Calculated properties

Q: What does HSE06 give for O interstitial near the polar-face interfaces of SiO2 on 4H-SiC, model 3 (5.6 Å into the 4H-SiC from interface 1, the Si face, (0001), of 4H-SiC against SiO2, bonded to 1 C + 2 Si at charge +2, bonded to 4 Si at charge -2) (remark: one site in one model; one charge is only metastable; its depth differs with its charge; this method missed its lab check)?
A: The +2/+1 CTL referenced to the 4H-SiC VBM is -0.25 eV, the ε(+2/+1) relative to the conduction band minimum of 4H-SiC, measured downward is 3.38 eV, the +2/+1 trap level above the valence band edge of amorphous SiO2 is 2.19 eV and the depth of the (+2/+1) defect level below the conduction band edge of amorphous SiO2 is 5.28 eV.